Simulation summary

* isolated neutral S–Se diatomic system, lowest-energy electronic solution found, vs. two non-interacting atoms: scalar-relativistic r2SCAN (remark: not checked against measurements) energy relative to the separated atoms at R = 0.5 Å 1087.6 eV, energy relative to the separated atoms at R = 0.6 Å 601.1 eV, energy relative to the separated atoms at R = 0.7 Å 352.8 eV, energy relative to the separated atoms at R = 0.8 Å 221.4 eV, energy relative to the separated atoms at R = 0.9 Å 144.8 eV, energy relative to the separated atoms at R = 1 Å 95.56 eV